Calculated properties

Task: estimate the DD-PBE0 on HSE06 geometries result for substitutional Ta on the Al site in alpha-Al₂O₃ (No. 167) (charge -3, spin 1/2, about C1 symmetry, nucleus: Al with 6 O at 1.72 to 2.02 Å, 3.5 Å from the atom with the most spin) (remark: this charge is never the stable one).
Answer: quadrupole coupling constant CQ(²⁷Al) -10.6 MHz and local spin population from Voronoi analysis 0.002 electrons

Q: What does PBEsol on HSE06 geometries give for substitutional Mg on the Al site next to substitutional Y on the Al site in AlN (charge 0, spin 1/2, about Cs symmetry, nucleus: Al with 4 N at 1.87 to 1.90 Å, 4.52 Å from the atom with the most spin, mean of 2 alike) (remark: the sign means little, as η is near 1)?
A: The quadrupole coupling constant CQ(²⁷Al) is -1.97 MHz.

Q: What does PBEsol on HSE06 geometries give for substitutional Al on the Si site next to substitutional Cl on the C site in 4H-SiC (4H polytype, charge +1, spin 1/2, on the hexagonal site of C and the hexagonal site of Si, about Cs symmetry, nucleus: Al with 3 C at 1.91 Å and 1 Cl at 2.30 Å, part of the defect, 3.88 Å from the atom with the most spin)?
A: The quadrupole coupling constant CQ(²⁷Al) is 28.1 MHz and the local spin population from Voronoi analysis is 0.000 electrons.

Q: What does HSE give for Al on Y's site next to N on O's site in cubic Y2O3 (Ia-3) (charge 0, spin 1/2, on the Y site with 6 O at a mean 2.28 Å, about C1 symmetry, nucleus: Al with 3 O at 1.84 to 1.88 Å and 1 N at 1.95 Å, part of the defect, 1.95 Å from the atom with the most spin)?
A: The quadrupole coupling constant CQ(²⁷Al) is -5.63 MHz, the η is 0.30, the local spin population from Voronoi analysis is -0.005 electrons, the s-orbital spin population in the atom's PAW sphere is -0.004 electrons, the local p-channel spin population (PAW-sphere projection) is -0.004 electrons and the d-projected spin magnetization within the atom's PAW sphere is 0.001 electrons.